Simulation summary

r2SCAN gives one N atom captured by the Ti monovacancy in AlTi<sub>2</sub>C (P6<sub>3</sub>/mmc) (remark: not checked against measurements; the lone vacancy reconstructs, with one Al atom moved from its own site to a site of Ti) a log10 of the vacancy concentration per host atom required to trap 50% of the N at 100 °C of -3.5, a log10 of the vacancy concentration per host atom required to trap 50% of the N at 400 °C of -2.5 and a log10 of the vacancy concentration per host atom required to trap 50% of the N at 800 °C of -2.0.